Computed values

We ran DFT (r2SCAN) on the (110) facet of Ta$_2$AuAl (P4mm, No. 99) (slab thickness = 10.1 Å) and found that its vacuum work function is 4.48 eV.
We ran DFT (r2SCAN) on In substituting for Zn in Zn2SbNi3O8 (R-3m) (1 in 4) (remark: not the ground state) and found that its D(E) averaged from about 0.4 eV below to about 0.4 eV above E$_F$ is 0.185 states/eV per atom, its spin polarisation of the electronic states near the Fermi level is 77.45 %, its net spin magnetisation per cell is 11 μB and its maximum local spin moment is 1.571 μB.
We ran DFT (r2SCAN) on N incorporated on the O sublattice in BaSrO$_2$ (P$\bar{6}$m2, No. 187) (1 of 18 replaced) and found that its a-axis lattice constant is 3.684 Å, its lattice parameter c is 6.421 Å, its avg. dopant–NN distance (6 neighbors) is 2.709 Å and its lattice volume change on a per-atom basis is 0.760 %.
When the neutral N vacancy (site 1 of 2) in Hf$_2$TiMo$_3$N$_6$ (P1, No. 1) (supercell size: 36 atoms) is calculated with DFT (r2SCAN), the average displacement of first-nearest-neighbor atoms away from the defect site is 0.042 Å and the largest atomic shift in the host crystal is 0.092 Å.
When W3Ir (Pm-3n) is calculated with hybrid DFT (HSE06), the computed band gap is 0.00 eV. In the lab, W3Ir (phase not stated) shows a band gap of 0 eV (a metal, no gap).
We ran DFT (LDA) on a freestanding sheet of In$_3$SeF$_7$ (P3m1, No. 156) (1-layer) (remark: doubtful) and found that its EA is 4.85 eV.
When the (100) facet of CsNa$_2$TaS$_4$ (I$\bar{4}$2m, No. 121) (slab thickness = 14.4 Å) is calculated with TM (remark: doubtful: it includes the strain energy of another functional's geometry), the surface formation energy is 0.27 J m⁻².
We ran DFT-PBEsol on RbNa2NiO2 (I4/mmm) and found that its net spin moment is 0.17 μB/atom.
When Br incorporated on the S sublattice (site 3 of 4) in TaReS$_4$ (P$\bar{1}$, No. 2) (1 of 24 replaced) is calculated with DFT (r2SCAN) (remark: doubtful: it includes the strain energy of another functional's geometry), the substitutional energy is 0.05 eV.
We ran HSE12s on the (110) surface of Cs2ThH2S4 (P-1) (9.8 Å film) and found that its ionization potential (IP) is 5.30 eV.
We ran hybrid DFT (HSE06) on the (110) surface of RhBi4 (P4/nbm) (6.6 Å film) and found that its computed band gap is 0.00 eV. Measurements on bulk RhBi4 (hexagonal) find a band gap of 0 eV (a metal, no gap).
When a freestanding sheet of Td-tungsten ditelluride (1-layer) is calculated with DFT (r2SCAN) (remark: doubtful: it includes the strain energy of another functional's geometry), the heat of formation is -0.10 eV per atom.
We ran HISS on SrCaHgP2 (Cmc21) and found that its computed largest energy gap near the Fermi level is 1.468 eV and its computed E$_{LUMO}$ − E$_{HOMO}$ is 1.468 eV.
When HfWTi$_2$O$_8$ (Cmmm, No. 65) is calculated with DFT (r2SCAN), the a-axis lattice constant is 6.615 Å, the unit cell dimension b is 6.697 Å, the lattice parameter c is 6.050 Å, the crystal density is 7.261 g/cm³, the mean distance to the closest neighbouring atom is 1.974 Å and the shortest nearest-neighbor distance is 1.959 Å.
When Pt$_2$Ni$_3$GeSi$_3$ (Amm2, No. 38) is calculated with DFT (r2SCAN), the crystal density is 10.23 g/cm³, the mean distance to the closest neighbouring atom is 2.368 Å, the a-axis lattice constant is 3.484 Å, the unit cell dimension b is 10.79 Å, the lattice parameter c is 6.242 Å and the average distance from Pt to its 5 nearest neighbors is 2.514 Å.
When the (10$\bar{1}$0) facet of Fe$_2$PtNi (R$\bar{3}$m, No. 166) (slab thickness = 6.8 Å) is calculated with DFT-PBEsol, the mean distance to the closest neighbouring atom is 2.447 Å, the slab thickness d between the centres of the outermost atoms is 6.013 Å and the shortest nearest-neighbor distance is 2.380 Å.